Simulation summary

| Formula | System | Theory | Remark | Result |
|---|---|---|---|---|
| Si-Si bond-breaking attack of OH⁻(aq) on the SiH2(OH)-Si(SiH3)3 cluster model of silicon | plus 3 explicit H2O, etchant conc. 1 M, proceeding associatively | r²SCAN-D4/SMD//B3LYP-D4 | this method missed its lab check; in ωB97M-V/SMD it lies below a neighboring minimum, so is no barrier from that side | free energy of the second transition state (Si–Si bond breaking) with respect to the isolated reactants at 25 °C -1.0 kJ/mol |
| gas-phase reaction BCl2(NCO) → BCl2 + NCO | - | a collision-limit estimate on ωB97M(2)//PBE0-D3(BJ) | not checked against measurements | upper bound on log10(k∞/s⁻¹) at 200 °C -43.1; upper bound on log10(k∞/s⁻¹) at 300 °C -32.4; upper bound on log10(k∞/s⁻¹) at 400 °C -24.8 |
| reaction ScCp2Cl(g) + 2 [AlI3]2(g) + 7 H2(g) → Al3Sc(s) + AlCl(g) + 2 CpH(g) + 12 HI(g) | - | ωB97M(2) with measured sublimation enthalpies and rev-vdW-DF2's formation energy of the solid | the same calculation in ωB97M-V missed its lab check | enthalpy of reaction at 298 K 16.61 eV |
| Cu-doped (10-12)[1-210] symmetric tilt GB in hcp Ru | solute swapped for a Ru atom 3.4 Å from the plane of the boundary, one per 0.69 nm² of boundary area | DFT-r2SCAN | this method missed its lab check | energy of the segregated solute minus that of the solute on a substitutional site in bulk Ru -0.18 eV |
| amorphous multicomponent oxide with In, Ga and Zn cations in a mole ratio of 5:1:3 | O atom (bonded to 3 In and 1 Zn; 3.26 Å from the defect) at an O vacancy (charge 0; the missing O was bonded to 2 In and 2 Zn; nearest metals In at 1.4 Å, Zn at 1.8 Å, Zn at 2.6 Å, In at 2.6 Å and Zn at 3.1 Å) | LAK on r²SCAN geometries | such values missed their lab check; a learned potential made the glass; the sign means little, as η is near 1 | NQCC C_Q for ¹⁷O 1.86 MHz |
| dissociation of adsorbed SiCl3F into SiCl3* and F* on Si-terminated t-MoSi2(112) (tetragonal) | - | harmonic transition-state theory on optB88-vdW//rev-vdW-DF2 | the same calculation in rev-vdW-DF2 missed its lab check on barriers | lg(k_fwd/s⁻¹) at 200 °C 0.7; lg(k_fwd/s⁻¹) at 300 °C 2.7; lg(k_fwd/s⁻¹) at 400 °C 4.1; common logarithm of the rate constant of the back reaction in s⁻¹ per site, at 300 °C and unit coverages -7.8; base-10 logarithm of the reactive sticking coefficient at 300 °C -9.5 |
| the gas-phase reaction AsPhCl2 → AsCl2 + Ph | - | ωB97M-V//PBE0-D3(BJ) | not checked against measurements | BDE_298 300.7 kJ/mol; Gibbs energy change on reaction at 298 K and 1 bar 247 kJ/mol; Gibbs energy change on reaction at 500 K and 1 bar 209 kJ/mol; Gibbs energy change on reaction at 700 K and 1 bar 171 kJ/mol |
| amorphous multicomponent oxide with In, Ga and Zn cations in a mole ratio of 3:1:1 | O atom (neighbours Ga at 1.87 Å (which has 4 O), Ga at 1.91 Å (4 O), In at 2.22 Å (6 O), In at 2.46 Å (6 O); 2.22 Å from the defect) at an O vacancy (charge +2; the missing O was bonded to 1 In and 2 Ga; nearest metals Ga at 2.0 Å, In at 2.1 Å, Ga at 2.3 Å, Zn at 2.7 Å and In at 3.4 Å) | r²SCAN ΔSCF | not checked against measurements; a learned potential made the glass; without the cell's charged background, about 0.2 eV higher per unit of positive charge | XPS chemical shift ΔE_b of the O 1s level relative to its mean in the defect-free film 0.94 eV |